formula & case & functional & remark & per-cell gain in infrared absorption intensity, given as that of one equally tall line [km/mol] \\
\hline
hydroxylated m-HfO$_{2}$(001) (7.6 μ-OH per nm²) & gain peak (mostly the O-H stretch of hydrogen-bonded OH bonded to two Hf; the higher in wavenumber of 2 such) in the infrared difference spectrum (after less before, reacting groups only, field normal to the surface, 20 cm-1 line width) of the step O-H* + (O)2HfCl2* → (O)3HfCl* + HCl (earlier: HfCl4 binds at O-H and loses Cl as HCl, then the grafted group loses Cl as HCl to another O-H; one surface proton had also moved), slab model with a cell area of 1.1 nm² & r²SCAN+rVV10 & not checked against measurements; the product may have lower forms & 4.1 \\
β-phase Si$_{3}$N$_{4}$ (0001) surface with areal densities of 6.0 NH$_{2}$/nm² and 6.0 NH/nm² & gain peak (mostly the antisymmetric N-H stretch of hydrogen-bonded NH2 bonded to Si) in the infrared difference spectrum (after less before, reacting groups only, field normal to the surface, 20 cm-1 line width) of the step N-H* + Si(nPr)(OMe)3 → N-Si(nPr)(OMe)2* + MeOH, slab model with a cell area of 1.5 nm² & r²SCAN+rVV10 & not checked against measurements; the product may have lower forms & 14 \\